M'-yttrium orthotantalate, +1.2% (001) biaxial strain by PET-MAD-S 1.6 (machine-learned potential) -> ΔE vs. the undeformed cell 2.855 meV/atom, average in-plane stress (σxx + σyy)/2 (tensile > 0) 3.033 GPa
Mg3SeTe2 in Imm2, orthorhombic, +0.75% (010) biaxial strain by r2SCAN meta-GGA -> ΔE vs. the undeformed cell 0.741 meV/atom, average in-plane stress (σxx + σyy)/2 (tensile > 0) 0.522 GPa
GeSi3O8 in Pmmm, orthorhombic, applied [001]–[100] shear of +1.5% by rigid-ion Morse (force field) -> ΔE vs. the undeformed cell 0.651 meV/atom, shear stress 1.647 GPa
fluorite cadmium difluoride in Fm-3m, cubic, -2.4% (001) biaxial strain by WC (remark: doubtful: it includes the strain energy of another functional's geometry) -> ΔE vs. the undeformed cell 9.273 meV/atom
kesterite-type copper zinc tin sulphide, +3% strain applied along the [100] axis by GGA-PBE -> ΔE vs. the undeformed cell 2.800 meV/atom, uniaxial tensile stress (negative in compression) 1.542 GPa
TaS2 (tantalum disulphide), two-dimensional (2D) nanosheet, biaxially strained in plane by +1.2% by PET-OMAD-S (machine-learned potential) -> ΔE vs. the undeformed cell 3.830 meV/atom, mean in-plane 2D stress (positive = tensile) 1.578 N/m
10H-zinc monosulfide in P6_3mc, hexagonal, +4.5% strain applied along the [0001] axis by DFT-LDA -> ΔE vs. the undeformed cell 14.70 meV/atom, uniaxial tensile stress (negative in compression) 5.608 GPa
Al3GaN4 in P3m1, trigonal, biaxially strained by -1.5% in the (0001) plane, cell otherwise fixed by GGA-PBEsol -> ΔE vs. the undeformed cell 8.050 meV/atom, average in-plane stress (σxx + σyy)/2 (tensile > 0) -8.111 GPa
MoWN2 in Imm2, orthorhombic, +1.2% strain applied along the [010] axis by MACE-MPA-0 (machine-learned potential) -> ΔE vs. the undeformed cell 3.635 meV/atom, uniaxial tensile stress (negative in compression) 9.838 GPa
W2S3Se, two-dimensional (2D) nanosheet, biaxially strained in plane by +1.5% by Stillinger-Weber (force field) -> ΔE vs. the undeformed cell 6.100 meV/atom, mean in-plane 2D stress (positive = tensile) 2.165 N/m
AsRuO3 in R3m, -1.6% biaxial strain in the (0001) plane by PET-MAD-S 1.6 (machine-learned potential) -> ΔE vs. the undeformed cell 4.077 meV/atom, average in-plane stress (σxx + σyy)/2 (tensile > 0) -3.055 GPa
AlGa2P3 in P3m1, trigonal, +1% (11-20) biaxial strain by GFN1-xTB (tight binding) -> ΔE vs. the undeformed cell 1.919 meV/atom, average in-plane stress (σxx + σyy)/2 (tensile > 0) 1.383 GPa
rock-salt lanthanum mononitride in Fm-3m, cubic, +2.4% strain applied along the [001] axis by GGA-PBEsol -> ΔE vs. the undeformed cell 5.017 meV/atom, uniaxial tensile stress (negative in compression) 3.894 GPa
Al2AsPO8 in I-4, tetragonal, +2.4% (001) biaxial strain by GGA-PBEsol -> ΔE vs. the undeformed cell 1.419 meV/atom, average in-plane stress (σxx + σyy)/2 (tensile > 0) 0.816 GPa
CrB-type yttrium monosilicide, +2.4% (100) biaxial strain by MACE-MPA-0 (machine-learned potential) -> ΔE vs. the undeformed cell 11.85 meV/atom, average in-plane stress (σxx + σyy)/2 (tensile > 0) 3.545 GPa
SnPbCu2Te4 in I-4, tetragonal, +2.4% (100) biaxial strain by SevenNet-0 (machine-learned potential) -> ΔE vs. the undeformed cell 2.928 meV/atom, average in-plane stress (σxx + σyy)/2 (tensile > 0) 0.576 GPa
InNiCoZr2 in Cmmm, orthorhombic, +1.5% (001) biaxial strain by PET-OMat-S (machine-learned potential) -> ΔE vs. the undeformed cell 3.885 meV/atom, average in-plane stress (σxx + σyy)/2 (tensile > 0) 2.426 GPa
L10 NiCu in P4/mmm, -1% uniaxial strain along [110] by MEAM (force field) -> ΔE vs. the undeformed cell 0.384 meV/atom, uniaxial tensile stress (negative in compression) -1.072 GPa
MoNbAs2 in Pmm2, orthorhombic, +2% (010) biaxial strain by PET-OMAD-S (machine-learned potential) -> ΔE vs. the undeformed cell 8.281 meV/atom, average in-plane stress (σxx + σyy)/2 (tensile > 0) 3.874 GPa
Hg2STe in R3m, rhombohedral, +1.5% strain applied along the [11-20] axis by Stillinger-Weber (force field) -> ΔE vs. the undeformed cell 0.850 meV/atom, uniaxial tensile stress (negative in compression) 0.655 GPa
ZnHgSe2 in P3m1, trigonal, +1.6% (0001) biaxial strain by GGA-PBE -> ΔE vs. the undeformed cell 3.170 meV/atom, average in-plane stress (σxx + σyy)/2 (tensile > 0) 1.287 GPa
ZnMg5O6 in C2/m, monoclinic, +1.2% (001) biaxial strain by GGA-PBEsol -> ΔE vs. the undeformed cell 2.419 meV/atom, average in-plane stress (σxx + σyy)/2 (tensile > 0) 3.602 GPa
monoclinic potassium chlorostannate, +1.6% (010) biaxial strain by GGA-PBEsol -> ΔE vs. the undeformed cell 0.542 meV/atom, average in-plane stress (σxx + σyy)/2 (tensile > 0) 0.246 GPa
Ga4CdMgO8 in F-43m, cubic, -1% (001) biaxial strain by DFT-LDA -> ΔE vs. the undeformed cell 1.204 meV/atom, average in-plane stress (σxx + σyy)/2 (tensile > 0) -1.786 GPa
AlGa2As3 in Imm2, orthorhombic, +2% (001) biaxial strain by GFN1-xTB (tight binding) -> ΔE vs. the undeformed cell 4.434 meV/atom, average in-plane stress (σxx + σyy)/2 (tensile > 0) 1.462 GPa
Al2TeSe, sheet, -1% biaxial strain in its plane by GGA-PBEsol -> ΔE vs. the undeformed cell 1.833 meV/atom, mean in-plane 2D stress (positive = tensile) -0.859 N/m
Pb2W in P6_222, hexagonal, biaxially strained by +2% in the (0001) plane, cell otherwise fixed by PET-MAD-S 1.6 (machine-learned potential) -> ΔE vs. the undeformed cell 11.67 meV/atom, average in-plane stress (σxx + σyy)/2 (tensile > 0) 3.973 GPa
Zn2Cd3Mg3O8 in Pmm2, orthorhombic, +3% (001) biaxial strain by MACE-MPA-0 (machine-learned potential) -> ΔE vs. the undeformed cell 14.41 meV/atom, average in-plane stress (σxx + σyy)/2 (tensile > 0) 6.660 GPa
Pb6SeS5 in C2/m, monoclinic, biaxially strained by +1.5% in the (010) plane, cell otherwise fixed by PET-OMat-S (machine-learned potential) -> ΔE vs. the undeformed cell 4.338 meV/atom, average in-plane stress (σxx + σyy)/2 (tensile > 0) 1.636 GPa
Ru4GeSi3 in R3, rhombohedral, +1.5% [0001] uniaxial strain, lateral dimensions fixed by MACE-MPA-0 (machine-learned potential) -> ΔE vs. the undeformed cell 3.075 meV/atom, uniaxial tensile stress (negative in compression) 4.711 GPa
SiGe in P-6m2, hexagonal, -1% strain applied along the [11-20] axis by PET-OMat-S (machine-learned potential) -> ΔE vs. the undeformed cell 1.000 meV/atom, uniaxial tensile stress (negative in compression) -1.415 GPa
Bi4PO4Cl in C2/m, monoclinic, -3% (001) biaxial strain by GGA-PBE -> ΔE vs. the undeformed cell 14.92 meV/atom, average in-plane stress (σxx + σyy)/2 (tensile > 0) -4.054 GPa